wurtzite AlN (P63mc), Si on Al's site next to interstitial N, charge -1, spin 1/2, about C1 symmetry, nucleus: Al with 5 N at 1.92 to 2.08 Å, 2.94 Å from the atom with the most spin; HSE (remark: this charge is never the stable one); quadrupole coupling constant C$_{Q}$(²⁷Al) -2.21 MHz; EFG asymmetry parameter η 0.84; site spin magnetisation (Voronoi-cell integration) 0.011 electrons; s-projected spin magnetization within the atom's PAW sphere 0.003 electrons; p-projected spin magnetization within the atom's PAW sphere 0.003 electrons; atomic d spin population ρ$_{d}$ (PAW sphere) 0.001 electrons
theta-Al$_{2}$O$_{3}$, F–F defect pair (F$_{\mathrm{O}}$–F$_{\mathrm{O}}$), charge +1, spin 1/2, on the O site with 3 Al at a mean 1.83 Å and the O site with 3 Al at a mean 1.79 Å, about C1 symmetry, nucleus: Al with 3 O at 1.75 to 1.80 Å and 1 F at 1.98 Å, 2.71 Å from the atom with the most spin; DD-PBE0 on HSE06 geometries (remark: this charge is never the stable one); quadrupole coupling constant C$_{Q}$(²⁷Al) 17.8 MHz; site spin magnetisation (Voronoi-cell integration) 0.239 electrons